First-principles data

We ran r²SCAN on Ti3NbAl2Ru6 (C2/m) and found that its calculated band gap is 0.00 eV.